lanthanum palladium germanide (LaPd2Ge2) [I4/mmm, no. 139]
functional: r²SCAN
colour CIELAB (L*): 71
colour CIELAB (a*): -3
colour CIELAB (b*): 7
colour CIELAB (C*): 8

indium iridium telluride (InIr2Te3) [P-3m1, no. 164]
functional: r2SCAN+rVV10
colour CIELAB (L*): 75
colour CIELAB (a*): 1
colour CIELAB (b*): 0.00
colour CIELAB (C*): 1

PrNiIn4 [Cmcm]
functional: r²SCAN
colour CIELAB (L*): 82
colour CIELAB (a*): -1
colour CIELAB (b*): 0.00
colour CIELAB (C*): 1

calcium palladium platinum silicide (Ca2PdPt4Si3) [P-4m2, no. 115]
functional: r²SCAN
colour CIELAB (L*): 79
colour CIELAB (a*): 2
colour CIELAB (b*): 8
colour CIELAB (C*): 9

intermetallic Sc2Bi [P4/nmm, no. 129]
functional: r²SCAN
colour CIELAB (L*): 67
colour CIELAB (a*): 3
colour CIELAB (b*): -2
colour CIELAB (C*): 4

intermetallic FeRh4Ir4 [I4/mmm, no. 139]
functional: r²SCAN
colour CIELAB (L*): 90
colour CIELAB (a*): 0.00
colour CIELAB (b*): 2
colour CIELAB (C*): 2

Mg3Ag2Zn [Cmmm]
functional: r²SCAN
colour CIELAB (L*): 93
colour CIELAB (a*): -1
colour CIELAB (b*): -1
colour CIELAB (C*): 1

barium ruthenium zinc phosphide (BaRuZnP) [P4/nmm, no. 129]
functional: r²SCAN
colour CIELAB (L*): 75
colour CIELAB (a*): -2
colour CIELAB (b*): 14
colour CIELAB (C*): 14

iron rhodium oxide (Fe3RhO) [Pm-3m, no. 221]
functional: r²SCAN
colour CIELAB (L*): 78
colour CIELAB (a*): 3
colour CIELAB (b*): -8
colour CIELAB (C*): 8

calcium yttrium copper silicide (CaYCu2Si2) [P-3m1, no. 164]
functional: r²SCAN
colour CIELAB (L*): 81
colour CIELAB (a*): -3
colour CIELAB (b*): 16
colour CIELAB (C*): 17

lanthanum rhodium indium arsenide (La2Rh3InAs4) [P-4m2, no. 115]
functional: r²SCAN
colour CIELAB (L*): 73
colour CIELAB (a*): 0.00
colour CIELAB (b*): 2
colour CIELAB (C*): 2

intermetallic V3Mn4Co [P4/mmm, no. 123]
functional: r²SCAN
colour CIELAB (L*): 76
colour CIELAB (a*): 0.00
colour CIELAB (b*): -3
colour CIELAB (C*): 3

barium ruthenium boride (BaRu2B2) [I4/mmm, no. 139]
functional: r²SCAN
colour CIELAB (L*): 68
colour CIELAB (a*): 2
colour CIELAB (b*): 3
colour CIELAB (C*): 4

intermetallic La3In4Al2 [C2/m, no. 12]
functional: r²SCAN
colour CIELAB (L*): 80
colour CIELAB (a*): 2
colour CIELAB (b*): 6
colour CIELAB (C*): 6

intermetallic Mg2Pd3Cu3 [Pmmm, no. 47]
functional: r²SCAN
colour CIELAB (L*): 84
colour CIELAB (a*): -1
colour CIELAB (b*): 5
colour CIELAB (C*): 5

intermetallic YSc5Al4 [P4/mmm, no. 123]
functional: r²SCAN
colour CIELAB (L*): 81
colour CIELAB (a*): -1
colour CIELAB (b*): 2
colour CIELAB (C*): 2

intermetallic MgCuAl2 [Cmcm, no. 63]
functional: r²SCAN
colour CIELAB (L*): 84
colour CIELAB (a*): 2
colour CIELAB (b*): -5
colour CIELAB (C*): 6

Np2Co2In [P4/mbm]
functional: r²SCAN
colour CIELAB (L*): 79
colour CIELAB (a*): 2
colour CIELAB (b*): 2
colour CIELAB (C*): 3

rhodium indium carbide (Rh6In2C) [P4/mmm, no. 123]
functional: r²SCAN
colour CIELAB (L*): 84
colour CIELAB (a*): -2
colour CIELAB (b*): 10
colour CIELAB (C*): 10

intermetallic BaMg2PtIn [I4mm, no. 107]
functional: r²SCAN
colour CIELAB (L*): 82
colour CIELAB (a*): 2
colour CIELAB (b*): 6
colour CIELAB (C*): 6

Ta3Pd7Au2 [I4/mmm]
functional: r²SCAN
colour CIELAB (L*): 78
colour CIELAB (a*): -1
colour CIELAB (b*): 0.00
colour CIELAB (C*): 1

ScPd5Pt6 [Immm]
functional: r²SCAN
colour CIELAB (L*): 85
colour CIELAB (a*): 3
colour CIELAB (b*): 2
colour CIELAB (C*): 4

Mg3PdAg2 [P-3m1]
functional: r²SCAN
colour CIELAB (L*): 85
colour CIELAB (a*): 7
colour CIELAB (b*): -3
colour CIELAB (C*): 7

titanium rhodium germanide (TiRhGe) [Pnma, no. 62]
functional: r²SCAN
colour CIELAB (L*): 79
colour CIELAB (a*): 1
colour CIELAB (b*): 2
colour CIELAB (C*): 2

Sc5Pd2As [I4/mcm]
functional: r²SCAN
colour CIELAB (L*): 72
colour CIELAB (a*): 7
colour CIELAB (b*): 10
colour CIELAB (C*): 12

strontium palladium gallium silicide (Sr2Pd4GaSi3) [P-4m2, no. 115]
functional: r²SCAN
colour CIELAB (L*): 87
colour CIELAB (a*): -4
colour CIELAB (b*): 12
colour CIELAB (C*): 13

CaPd2Ge [Cmcm]
functional: r²SCAN
colour CIELAB (L*): 78
colour CIELAB (a*): 2
colour CIELAB (b*): 7
colour CIELAB (C*): 7

intermetallic La3Ag2Zn7 [R-3m, no. 166]
functional: r²SCAN
colour CIELAB (L*): 83
colour CIELAB (a*): -3
colour CIELAB (b*): 1
colour CIELAB (C*): 3

intermetallic IrCuZn4 [Cmcm, no. 63]
functional: r²SCAN
colour CIELAB (L*): 78
colour CIELAB (a*): 0.00
colour CIELAB (b*): 7
colour CIELAB (C*): 7

intermetallic Sr2PdPt [P4/mmm, no. 123]
functional: r²SCAN
colour CIELAB (L*): 79
colour CIELAB (a*): 1
colour CIELAB (b*): 5
colour CIELAB (C*): 5

Ge3Te4 [R-3m, no. 166]
functional: r2SCAN+rVV10
colour CIELAB (L*): 80
colour CIELAB (a*): -2
colour CIELAB (b*): -2
colour CIELAB (C*): 3

Ag2SeS [Cm]
functional: r²SCAN
colour CIELAB (L*): 83
colour CIELAB (a*): -5
colour CIELAB (b*): 8
colour CIELAB (C*): 9